amorphous Zr2Al2O7, reaction Al-O + H2O → Al-OH + H-O of one molecule with one Al-O bond, at one 1.75 Å bond picked for a low transition state, with the attacked Al bonded to 4 O, and the leaving O to 2 Al and 1 Zr at angles of 108° and 112° to the bond, in the product
functional: r2SCAN+rVV10
remark: a learned potential made the glass; other bonds change too; the molecule falls apart with no barrier; the attacked bond doesn't fully break
q<sub>Bader</sub>(attacked Al): 2.52 e
Bader effective charge of the departing O atom: -1.49 e
Bader charge of the oxygen from the molecule: -1.52 e
QTAIM charge of the transferred H atom: 0.63 e

gas-phase dissociation 2-C5F8 → C2F5 + CF3CC, parent molecule: octafluoro-2-pentyne
functional: r2SCAN-D4//ωB97X-D3(BJ)
remark: not checked against measurements
BDE at 0 K: 4.98 eV

monoclinic Ga<sub>2</sub>O<sub>3</sub>, Li-for-Ga substitution (Li<sub>Ga</sub>), Wyckoff letter i, multiplicity 4, bonded to 4 O, mean bond length 1.85 Å
functional: r2SCAN with HSE06 band edges + a polaron self-interaction correction
remark: a lower state may be missing; the host's gap may be too narrow; the carriers probably lie mostly on the host's atoms
(-1/-2) CTL above the VBM: 2.21 eV
(-1/-2) CTL below the CBM: 1.99 eV

dissociation of adsorbed CCO into adsorbed C2 and O on Mo(111)
functional: rev-vdW-DF2
remark: this method missed its lab check
E<sub>a</sub> from the adsorbed reactant: 0.66 eV

PF<sub>3</sub>(ads) on RhAl(110), mixed Al–Rh termination, in-plane cell area 1.01 nm²
functional: RPBE//rev-vdW-DF2
remark: not checked against measurements
average E<sub>ads</sub> at 1.0 adsorbates/nm², negative for exothermic adsorption: -1.19 eV
average E<sub>ads</sub> at 2.0 adsorbates/nm², negative for exothermic adsorption: -1.16 eV
average E<sub>ads</sub> at 3.0 adsorbates/nm², negative for exothermic adsorption: -1.17 eV
average E<sub>ads</sub> at 4.0 adsorbates/nm², negative for exothermic adsorption: -1.16 eV
average E<sub>ads</sub> at 4.9 adsorbates/nm², negative for exothermic adsorption: -0.75 eV
average E<sub>ads</sub> at 5.9 adsorbates/nm², negative for exothermic adsorption: -0.30 eV

In-Ga-Zn oxide (amorphous, 1:2:1 metal atomic ratio), In atom (with a share of the trapped electrons; neighbours O at 2.11, 2.13, 2.31 and 2.50 Å; nearest metal In at 2.92 Å; 2.64 Å from the defect) at interstitial H (charge -1; as a hydroxyl; nearest metals In at 2.5 Å, In at 2.6 Å, In at 2.6 Å, Ga at 2.9 Å and In at 3.0 Å)
functional: HSE06 on r2SCAN geometries
remark: such values missed their lab check, which had only other elements; a learned potential made the glass; it may ionize in a larger cell; metals trap two of the electrons, and in HSE06 such forms are almost never as stable as charge +1; includes a lasting rearrangement of the glass
¹¹⁵In NQCC (C_Q): 221 MHz
EFG asymmetry parameter η: 0.50

phosphorus-substituted Al<sub>0.75</sub>Sc<sub>0.25</sub>N in the wurtzite structure at an anion-site concentration of 8.33%, σ = 0, Al<sub>36</sub>Sc<sub>12</sub>P<sub>4</sub>N<sub>44</sub> SQS (one configuration), lowest path found for P reversal of 48 f.u., no constraint on the path
functional: r2SCAN+rVV10
remark: not checked against measurements
switching barrier E<sub>b</sub>: 71.7 meV per formula unit

short-circuited VN(110)/wurtzite AlN(0001)/VN(110) capacitor, t<sub>FE</sub> = 8 cation layers, VN (rock salt) strained to the FE, abrupt interfaces, single domain
functional: PBEsol on r2SCAN+rVV10 geometries
remark: the same calculation in r2SCAN+rVV10 missed its lab check; the electrode is strained by up to 7.3%; an electrode reconstructed; includes any change in the interface's bonding
change in the interfacial barrier E<sub>C</sub> − E<sub>F</sub> on ferroelectric switching (P away from minus toward the electrode): 0.44 eV

SiO<sub>2</sub> on Si<sub>0.5</sub>Ge<sub>0.5</sub>(001) pseudomorphic to Si, Si dangling bond (backed by two Si and one Ge, a centre of the Pb family) near the interface, 0.9 Å into the Si0.5Ge0.5 from interface 1, total charge 0, reaction: Si• + H2 → Si-H + H
functional: r2SCAN
remark: one path at one site in one model; the released atom ends up bonded, not free; the reactants have a lower arrangement; the same calculation in HSE06 missed its lab check
formation energy of the initial state from the neutral dangling bond and gas-phase H<sub>2</sub>: 0.13 eV

aqueous cleavage of the B-O bond of B(OH)2-OPO(OH)2 (a cluster model of borophosphosilicate glass) by HF, 3 additional explicit H₂O, etchant at 1 mol L⁻¹, associative reaction path
functional: PBE0-D3(BJ)/SMD//B3LYP-D4
remark: this method missed its lab check
ΔG‡(25 °C, largest rise from reactants or any earlier minimum): 33.4 kJ/mol
log10 of the Eyring rate constant per bond (s⁻¹) at 25 °C and 1 M etchant: 6.9

Si, lattice vacancy (V<sub>Si</sub>), charge +1, spin 1/2, about D2d symmetry, nucleus: Si with 4 Si at 2.35 to 2.41 Å, 3.95 Å from the atom with the most spin, mean of 4 alike
functional: DD-PBE0 on HSE06 geometries
remark: the ground state is unsure; may not be the lowest state of this charge; not fully relaxed; not the lowest state that a search found; the isotropic part lacks core polarization
²⁹Si isotropic hyperfine coupling constant: -4.52 MHz
axial spin-dipolar term b of the ²⁹Si A-tensor (A∥ = a<sub>iso</sub> + 2b): -0.94 MHz

third TS of the aqueous Si(OH)<sub>3</sub>-OSiH<sub>3</sub> + HF reaction (Si-O bond-breaking pathway, cluster model of SiO<sub>2</sub>), 6 further explicit waters, etchant at 1 mol/L, associative path; at this point: Si-O breaks
functional: B3LYP-D4/C-PCM
r(Si–O_leaving): 2.195 Å
imaginary frequency (absolute value): 115 cm^-1

palladium atom replacing selenium in a free-standing 2H-MoSe<sub>2</sub> monolayer
functional: HSE06
stable charge state at midgap Fermi level: 0.00 e
most positive stable charge state: 0.00 e
minimum stable defect charge q<sub>min</sub>: -1 e

monoclinic HfO<sub>2</sub> (P2<sub>1</sub>/c, #14), Cu interstitial (Cu<sub>i</sub>), charge +2, spin 1/2, about Ci symmetry, nucleus: O with 1 Cu at 1.91 Å and 3 Hf at 2.15 to 2.21 Å, 1.91 Å from the atom with the most spin, mean of 2 alike
functional: PBEsol on HSE06 geometries
¹⁷O Fermi contact term: -34.0 MHz
electron–nuclear dipolar coupling constant T for ¹⁷O (A∥ = A<sub>iso</sub> + 2T): -18.7 MHz
e²qQ/h for ¹⁷O: -3.67 MHz
spin density integrated over the atom's Voronoi cell: 0.112 electrons

polar orthorhombic (Pca2_1) ZrO<sub>2</sub>, La on 6.25% of cation sites, Ti on 3.12% of cation sites, compensating O vacancies on 1.56% of O sites, zero external stress, one Zr<sub>29</sub>La<sub>2</sub>TiO<sub>63</sub> SQS supercell, one domain, index 1 for the long axis and 3 for the polar axis, pointing along P relative to fluorite
functional: r2SCAN+rVV10
remark: not checked against measurements
elastic tensor component C<sub>11</sub>: 313 GPa
elastic tensor component C<sub>22</sub>: 351 GPa
elastic tensor component C<sub>33</sub>: 344 GPa
elastic tensor component C<sub>23</sub>: 114 GPa
elastic tensor component C<sub>13</sub>: 95 GPa
elastic tensor component C<sub>12</sub>: 121 GPa

amorphous In-Zn oxide (In:Zn = 1:3), O atom (bonded to 1 In and 3 Zn; 2.93 Å from the defect) at an O vacancy holding two H (charge +2; as one H on metal and a hydroxyl; the missing O was bonded to 3 In and 1 Zn; nearest metals Zn at 2.1 Å, In at 2.1 Å, In at 2.2 Å, In at 2.7 Å and Zn at 2.8 Å)
functional: LAK on r2SCAN geometries
remark: such values missed their lab check; a learned potential made the glass
¹⁷O quadrupolar coupling constant C_Q: 2.90 MHz

CF<sub>4</sub> adsorbed on bare α-quartz SiO<sub>2</sub>(0001) with siloxane-bridge termination, undissociated, 0.70 molecules/nm²
functional: HSE06-D3//r2SCAN+rVV10
remark: not checked against measurements
adsorption energy (negative if bound): -0.16 eV

solid Sn(tBu)Cl3, molecular solid, P21/m, 2 f.u. per primitive cell
functional: rev-vdW-DF2
remark: this method missed its lab check on differences between like compounds; this functional's sublimation energies depend on the pseudopotentials
static-lattice sublimation energy: 87.9 kJ/mol
enthalpy change on sublimation at 298 K: 83.4 kJ/mol
ΔE (crystal → unrelaxed gas-phase molecules): 101.4 kJ/mol
monomer relaxation energy E(optimized) − E(crystal geometry): -13.6 kJ/mol

surface reaction Al(N(CH<sub>3</sub>)<sub>2</sub>)2Br(ads) → Al(N(CH<sub>3</sub>)<sub>2</sub>)Br(ads) + N(CH<sub>3</sub>)<sub>2</sub>(ads) on Al<sub>3</sub>Ta(110) with Al termination
functional: r2SCAN+rVV10//rev-vdW-DF2
remark: this method puts whole depositions too far uphill
ΔE<sub>r</sub> (each adsorbed species calculated separately): 0.43 eV

gas-phase ion-pair formation e⁻ + MoCl3(PMe3)2 → MoCl3(PMe3)⁻ + PMe3⁺ + e⁻
functional: PBE0-D3(BJ)//ωB97X-D3(BJ)
remark: not checked against measurements
E<sub>th</sub> (thermochemical, 0 K): 7.07 eV

atomic B on F-precovered Rh(111) (13.9 F/nm²), in-plane cell area 1.01 nm²
functional: r2SCAN+rVV10//rev-vdW-DF2
remark: the same calculation in rev-vdW-DF2 missed its lab check on clean surfaces; the slab's lower magnetic state isn't used
ΔE<sub>f</sub> [BH<sub>3</sub>(g)/H<sub>2</sub>(g) reference]: 0.36 eV
E<sub>ads</sub> − E<sub>ads</sub>(clean surface), positive if weaker: 1.79 eV

In-Ga-Zn oxide (amorphous, 4:2:3 metal atomic ratio), In atom (bonded to 5 O; 3.01 Å from the defect) at interstitial H (charge +1; as a hydroxyl; nearest metals Zn at 2.5 Å, Zn at 2.5 Å, In at 2.5 Å, Ga at 2.8 Å and Ga at 2.8 Å)
functional: HSE06 on r2SCAN geometries
remark: such values missed their lab check, which had only other elements; a learned potential made the glass
¹¹⁵In NQCC (C_Q): 376 MHz

gaseous HfCl(NH2), name: amidochlorohafnium
functional: binary-encounter-Bethe (BEB) theory on Hartree-Fock orbitals with an ωB97M-V threshold
remark: not checked against measurements; Hartree-Fock's electronic state may differ from DFT's; the spin-orbit correction may lower a closed shell slightly too much
electron-impact ionisation rate coefficient for Maxwellian electrons at kT = 2 eV: 1.1e-15 m³/s
electron-impact ionisation rate coefficient for Maxwellian electrons at kT = 3 eV: 5.5e-15 m³/s
electron-impact ionisation rate coefficient for Maxwellian electrons at kT = 5 eV: 2.5e-14 m³/s
electron-impact ionisation rate coefficient for Maxwellian electrons at kT = 10 eV: 9.7e-14 m³/s

reaction Co(iPr-dad)2* → Co(iPr-dad)* + iPr-dad* on Si-terminated CoSi2(111), iPr-dad: 1,4-diisopropyl-1,4-diazabutadiene
functional: optB88-vdW//rev-vdW-DF2
remark: this method puts whole depositions too far uphill
ΔE<sub>r</sub> (each adsorbed species calculated separately): -3.02 eV